Simulation summary

With LDA, we obtain for monolayer AlInSSe2 in the α-In2Se3 structure (bottom to top: Se-Al-S-In-Se) (the polar form is the one with its fourfold metal below, in a form with the polarity reversed, on its own relaxed lattice) (remark: not checked against measurements) an E − E_polar of 135.55 meV per 5-atom cell.
With r²SCAN+rVV10, we obtain for single-layer Ga2S3 with an α-In2Se3-type structure (in a form with both metals fourfold, on its own relaxed lattice) (remark: not checked against measurements) an E − E_polar of 80.46 meV per 5-atom cell.
With r2SCAN, we obtain for an α-In2Se3-type monolayer of Al2Te3 (in a form with sixfold metals and the middle anion off-centre, on the polar form's lattice) (remark: not checked against measurements) an E − E_polar of 175.62 meV per 5-atom cell.
Calculations on monolayer GaInSSe2 in the α-In2Se3 structure (bottom to top: Se-Ga-S-In-Se) (the polar form is the one with its fourfold metal below, in a form with sixfold metals and the middle anion centred (AbCaB), on its own relaxed lattice) with LDA (remark: not checked against measurements) yield an E − E_polar of 479.05 meV per 5-atom cell.
With r2SCAN, we obtain for 1L In2SSe2 (α-In2Se3 prototype, bottom→top S-In-Se-In-Se) (the polar form is the one with its fourfold metal below, in a form with sixfold metals and the middle anion centred (AbCaB), on its own relaxed lattice) (remark: not checked against measurements) an E − E_polar of 48.02 meV per 5-atom cell.
With PBEsol, we obtain for an α-In2Se3-type monolayer of In2S2Se (S-In-Se-In-S from the bottom) (in a form with sixfold metals and the middle anion off-centre, on the polar form's lattice) (remark: not checked against measurements) an E − E_polar of -84.70 meV per 5-atom cell.